r²SCAN molecular dynamics run on Si(100)-(2×1), with one H on each dimer atom, then modified (added HCl: 1.7 per nm²), recoil ejection of SiH2 from the surface, kick along the outward normal to the group SiH2 as a whole, which has 2 Si-Si bonds to the surface and whose Si lies 1.82 Å below the highest atom, 1.18 nm² cell at 0 K, one trajectory after a recoil of 6.457 eV finished: perpendicular kinetic energy E⊥ of SiH2 at 8.46 fs = 5.52 eV, perpendicular kinetic energy E⊥ of SiH2 at 18.2 fs = 3.71 eV, perpendicular kinetic energy E⊥ of SiH2 at 29.19 fs = 2.10 eV, perpendicular kinetic energy E⊥ of SiH2 at 47.46 fs = 0.61 eV, perpendicular kinetic energy E⊥ of SiH2 at 83.46 fs = 0.16 eV, perpendicular kinetic energy E⊥ of SiH2 at 141.5 fs = 0.11 eV
ωB97M-V/SMD//B3LYP-D4 with 12 explicit outer waters plus a DLPNO-CCSD(T) correction found without them run on aqueous equilibrium [Sc(H2O)7]³⁺ + F⁻ ⇌ [ScF(H2O)5]²⁺ + 2 H2O (remark: the same calculation in ωB97M-V/SMD missed its lab check; the method's mean absolute error on like measurements is 2.3 log units) finished: log10 of the association constant at 25 °C = 7.4
r²SCAN+rVV10 run on unsupported 5-cation-layer ZrO2 (111) slab cleaved from the cubic Fm-3m phase, with 2 adsorbed H2O per face in a 45 Å² surface unit cell (remark: not checked against measurements; the film left that phase as it relaxed, and what it became depends on the search; sensitive to the arrangement of H) finished: effective coordination number in cation layer 1, counted from the surface with the higher vacuum level = 5.9, effective coordination number in cation layer 2, counted from the surface with the higher vacuum level = 6.3, effective coordination number in cation layer 3, counted from the surface with the higher vacuum level = 6.5, effective coordination number in cation layer 4, counted from the surface with the higher vacuum level = 6.5, effective coordination number in cation layer 5, counted from the surface with the higher vacuum level = 6.2
HSE06 run on regular O atom near the interface between a-Al2O3 and the bixbyite-structure In2O3(001) beneath it, 3.0 Å into the amorphous Al2O3 from interface 1, total charge +1, reaction: O-H → H on another O, sought towards the channel's middle (remark: one path at one site in one model; not checked against measurements) finished: forward reaction barrier = 0.27 eV, activation energy for the reverse reaction, Ea,r = 0.61 eV, EFS − EIS = -0.33 eV
PBE0-D3(BJ)/SMD//B3LYP-D4 run on Si–H bond cleavage in the silicon cluster model Si(SiH3)(OH)2-H by HF2⁻ in aqueous solution, 3 additional explicit water molecules, 1 M etchant, associative mechanism (remark: this method missed its lab check) finished: G(reactant complex) − G(separated reactants) at 25 °C = 4.2 kJ mol⁻¹, activation free energy from the separated reactants to the first transition state (Si–F bond formation) at 25 °C = 50.0 kJ mol⁻¹, free energy ΔG of the reaction intermediate referenced to infinitely separated reactants (adduct, 25 °C) = 29.3 kJ mol⁻¹, relative Gibbs energy of TS2 (Si-H cleavage and H transfer, 25 °C, separated reactants = 0) = 42.9 kJ mol⁻¹, Gibbs energy ΔG of the post-reactive complex relative to the reactants at infinite separation (25 °C) = -79.1 kJ mol⁻¹
RPBE run on isolated Ti adatom on Pt(111) (remark: the same calculation in r2SCAN+rVV10 missed its lab check on barriers) finished: Ea for hopping along the fast-diffusion direction = 0.229 eV
ωB97M-V//r²SCAN+rVV10 run on a-HfO2 with a surface OH coverage of 6.7 per nm², reaction [I]* + HfCl4 → Cl* + [I]HfCl3 at a full inhibitor layer of iodoethane (bound by EtI → C2H5* + I*; 1.7 per nm²), 1.19 nm² surface unit cell (remark: not checked against measurements; one patch of a glass that a learned potential made) finished: E(separated products) − E(separated reactants) = 1.39 eV
B2GP-PLYP-D3(BJ)//ωB97X-D3(BJ) run on gas-phase EI fragmentation RuHCl + e⁻ → [RuH]⁺ + Cl + 2e⁻ (remark: not checked against measurements; a ground state's spin is unsure) finished: thermodynamic threshold energy at 0 K = 11.63 eV
LAK on r²SCAN geometries run on gallium zinc oxide (amorphous, 2 Ga per 1 Zn), O atom (neighbours Ga at 1.79 Å (which has 3 O), Zn at 1.91 Å (4 O), Zn at 2.07 Å (4 O); 1.72 Å from the defect) at an O vacancy holding one H (charge 0; as H on metal; the missing O was bonded to 2 Ga and 1 Zn; nearest metals Zn at 1.6 Å, Ga at 1.9 Å, Ga at 2.2 Å, Zn at 3.3 Å and Zn at 3.6 Å) (remark: a learned potential made the glass; this form is never the stable one in HSE06) finished: site-projected s spin magnetisation (PAW sphere) = 0.004 electrons, np↑ − np↓ within the atomic PAW sphere = 0.103 electrons
LAK on r²SCAN geometries run on indium gallium oxide (amorphous, 1 In per 2 Ga), O atom (bonded to 3 Ga at 1.86 to 1.91 Å), pristine structure from quench run 2 (remark: such values missed their lab check; a learned potential made the glass) finished: ¹⁷O C_Q = 6.34 MHz
rev-vdW-DF2 run on H2 adsorbed on the MeCp-precovered Ir(111) surface (1.2 MeCp/nm²), 1.61 nm² surface supercell (remark: this method missed its lab check on clean surfaces; the clean surface's cell may differ in width) finished: change in adsorption energy relative to the clean surface (positive = weaker binding) = -0.04 eV
scalar-relativistic r²SCAN run on pair of neutral Li and Ar atoms in vacuum, lowest-lying state found, measured from the free-atom dissociation limit (remark: not checked against measurements) finished: interaction energy at a separation of 0.05 Å = 11049.1 eV, interaction energy at a separation of 0.07 Å = 7056.4 eV, interaction energy at a separation of 0.1 Å = 4207.7 eV, interaction energy at a separation of 0.125 Å = 2972.7 eV, interaction energy at a separation of 0.15 Å = 2211.2 eV, interaction energy at a separation of 0.2 Å = 1360.4 eV